[PET-OMAD-S (machine-learned potential)] Pd4CuAg (C2/m): min. optical phonon freq. at Γ (imag. as negative) = 102.5 1/cm
[PBEsol] Al2CuPt (Cmme): min. optical phonon freq. at Γ (imag. as negative) = 87.90 1/cm
[SevenNet-l3i5 (machine-learned potential)] In2SmO4Cl (P4/mmm): min. optical phonon freq. at Γ (imag. as negative) = -109.2 1/cm
[PET-OMat-S (machine-learned potential)] Ni4ZrHf2Ge2Si2 (Immm): min. optical phonon freq. at Γ (imag. as negative) = 82.66 1/cm
[r²SCAN] AlIn2As3 (Imm2): min. optical phonon freq. at Γ (imag. as negative) = 57.69 1/cm
[PET-OMat-S (machine-learned potential)] CoLiCs2I6 (P-3m1): min. optical phonon freq. at Γ (imag. as negative) = 25.16 1/cm
[MACE-MPA-0 (machine-learned potential)] BiLi2LaS4 (P2/m): min. optical phonon freq. at Γ (imag. as negative) = -106.1 1/cm
[WC] LaCuGe (P-6m2), +1.5% biaxial strain in the (0001) plane, other dimensions held: min. optical phonon freq. at Γ (imag. as negative) = 84.82 1/cm
[HSE06] Nb2RuCu3 (P63/mmc): min. optical phonon freq. at Γ (imag. as negative) = 73.23 1/cm
[rVV10] ordered BiSbSe1.5Te1.5 (P2/m): min. optical phonon freq. at Γ (imag. as negative) = 13.27 1/cm
[PET-MAD-S 1.6 (machine-learned potential)] Sr4N2FCl (R-3m): min. optical phonon freq. at Γ (imag. as negative) = 44.46 1/cm
[PET-OMAD-S (machine-learned potential)] Mg2ZnS2Se (C2): min. optical phonon freq. at Γ (imag. as negative) = 70.93 1/cm